Within DFT-LDA, rhombohedral Sb2Al3As5 [R3m] is found to have a formation energy of -0.1 eV per atom. rhombohedral CdZnGe2O6 [R3] was studied in GGA-PBEsol, where its elastic constant C33 equals 201.6 GPa, its elastic constant C44 equals 25.39 GPa, its Poisson's ratio (Hill average) equals 0.351, its longitudinal speed of sound in a polycrystal equals 5.876 km/s, its transverse speed of sound in a polycrystal equals 2.813 km/s and its elastic Debye temperature equals 427.7 K. tetragonal WReO6 [P4/mmm] was studied in GGA-PBEsol (remark: doubtful), where its formation energy equals -1.9 eV per atom. cubic rubidium lead bromide was studied in GW (G0W0@PBE), where its calculated band gap equals 2.8 eV. Within GGA-PBE, CrFeB2 [I41md] (+2% uniaxial strain along [110]) is found to have a mean transverse strain of -0.370 %. monoclinic W3MoS6Te2 [Pm] (biaxial ε_∥ = +0.75%, (001) plane) was studied in PET-OMAD-S+D3(BJ) (machine-learned potential), where its energy relative to the unstrained cell equals 1.572 meV/atom and its mean in-plane stress, positive in tension equals 1.810 GPa. Within PET-OMAD-S (machine-learned potential), SnPbGe2 [R3m] is found to have a bulk modulus of 44 GPa. hexagonal tin selenide [P6_3/mmc] was studied in PW91, where its mean Fermi velocity equals 5.832 10⁵ m/s.